First-principles data

MgZnY4O8 (space group F-43m)
functional: DFT (r2SCAN)
hole mass (harmonic mean over directions): 1.270 m_e
highest zone-centre vibration of the computed cell: 556.2 cm⁻¹
energy of mixing from ZnY2O4 and MgY2O4 in the Fd-3m structure: -0.803 meV/atom

Hf₃N₄ (space group R3̄m)
functional: DFT (PBEsol)
computed smallest direct gap: 1.418 eV
observed: Hf3N4 (cubic Th3P4 type, I-43d): band gap = 1.8 eV (nearly direct; spectroscopy combined with theory, soft X-ray spectroscopy)